Ba2TiSnO6 (Fm-3m) / WC / heat of formation: -2.87 eV atom⁻¹
In3AlGa3P2As5 (Cm) / r2SCAN+D3(BJ)-ATM / heat of formation: -0.43 eV atom⁻¹
MgCdZn2SeS3 (Cm) / SOGGA (remark: doubtful: it includes the strain energy of another functional's geometry) / heat of formation: -0.78 eV atom⁻¹
ScPb2BiO6 (P21/c) / DFT-PBEsol / heat of formation: -1.67 eV atom⁻¹
HfSnS4 (Imma) / WC / heat of formation: -0.96 eV atom⁻¹
ZrTi3V8N4 (I4mm) / PET-OMat-S (machine-learned potential) / heat of formation: -0.88 eV atom⁻¹
PbCdSn3Te5 (Cm) / DFT-r2SCAN / heat of formation: -0.33 eV atom⁻¹
Ag4Hg2SiGeS2Te6 (Cm) / DFT-PBEsol / heat of formation: -0.11 eV atom⁻¹
Sr3InAlSi2 (Imm2) / DFT (LDA) (remark: doubtful: it includes the strain energy of another functional's geometry) / heat of formation: -0.50 eV atom⁻¹
In5Ga2AsSb6 (Cm) / vdW-DF3-opt1 / heat of formation: -0.10 eV atom⁻¹
Rb4InGa5 (Imm2) / PET-OMat-S (machine-learned potential) / heat of formation: -0.11 eV atom⁻¹
Cr23C6 (Fm-3m) / TPSS (remark: doubtful: it includes the strain energy of another functional's geometry) / heat of formation: -0.10 eV atom⁻¹; vs measured: formation enthalpy -328.44 kJ/mol (298 K)
Cu8LiZn5 (C2/m) / r2SCAN+D3(BJ) (remark: doubtful: it includes the strain energy of another functional's geometry) / heat of formation: -0.09 eV atom⁻¹
HgN2 (C2/m) / DFT-r2SCAN / heat of formation: 0.06 eV atom⁻¹
Ni3PtAg2Cu2Al8 (Fmm2) / DFT-PBEsol / heat of formation: -0.32 eV atom⁻¹
RhNiSi2 (P4mm) / DFT (LDA) (remark: doubtful: it includes the strain energy of another functional's geometry) / heat of formation: -0.66 eV atom⁻¹